DFT results

With r²SCAN, we obtain for a (010)-oriented Mg2AsN3 surface (Cmc2_1) (N-terminated, with Mg2As beneath) a surface energy of 1.51 J/m².

With r²SCAN, we obtain for the (100) surface of chernovite (YAsO4) (O-terminated, with YAsO2 beneath) a surface energy of 0.71 J/m².

With r2SCAN+rVV10, we obtain for the (10-1) surface of Ba2SnS4 (P21/c) (ending in 2 S over S) a surface energy of 0.48 J/m².

Calculations on a (110)-oriented defect spinel Zn2Ti3O8 surface (terminated by half a plane of Ti2O4, with 2 O beneath) with r²SCAN yield a surface energy of 0.76 J/m².

With r²SCAN, we obtain for a (01-12)-oriented SrB2S4 surface (R-3) (S-terminated, with SrB beneath) a surface energy of 0.32 J/m².

Calculations on a (11-20)-oriented Mn4Co3 surface (R-3) (terminated by half a plane of Mn, with MnCo beneath) with r²SCAN yield a surface energy of 2.51 J/m².

With r²SCAN, we obtain for the (100) surface of YSi (P21/m) (ending in half a plane of Si over Y, YSi, Y, Si, Si, Y, half a plane of Si and Y2Si) a surface energy of 1.30 J/m².

Calculations on a (101)-oriented Rb3MnH5 surface (I4/mcm) (terminated by half a plane of H, with H and Rb beneath) with r²SCAN yield a surface energy of 0.27 J/m².